Simulation summary

Compound & Space group & Method & Result \\
\hline
CuZn$_2$WO$_6$ & P1 & r2SCAN+U & nearest neighbours (W–O) 1.84 Å; nearest neighbours (Cu–O) 1.92 Å; nearest neighbours (Zn–O) 1.92 Å \\
CoRu$_5$Ga$_6$ & Immm & r2SCAN & nearest neighbours (Ru–Ga) 2.53 Å; nearest neighbours (Co–Ga) 2.58 Å \\
Pd$_3$PtCu$_{12}$ & P4/mmm & r2SCAN & nearest neighbours (Cu–Cu) 2.59 Å; nearest neighbours (Pd–Cu) 2.60 Å; nearest neighbours (Pt–Cu) 2.60 Å \\
Sc3AlC3 & Pmma & r2SCAN & nearest neighbours (C–C) 1.32 Å; nearest neighbours (Al–C) 2.00 Å; nearest neighbours (Sc–C) 2.17 Å \\
La8Rh2IrPt & P2/m & r2SCAN & nearest neighbours (La–Ir) 2.83 Å; nearest neighbours (La–Rh) 2.83 Å; nearest neighbours (La–Pt) 2.90 Å \\
SrCaCoF$_6$ & P$\bar{3}$1c & r2SCAN+U & nearest neighbours (Co–F) 2.05 Å; nearest neighbours (Ca–F) 2.25 Å; nearest neighbours (Sr–F) 2.44 Å \\
Y$_5$Rh$_2$Pd & I4/mcm & r2SCAN & nearest neighbours (Y–Rh) 2.85 Å; nearest neighbours (Y–Pd) 3.18 Å \\
BaLaON & R3m & r2SCAN & nearest neighbours (La–N) 2.50 Å; nearest neighbours (La–O) 2.71 Å; nearest neighbours (Ba–O) 2.73 Å \\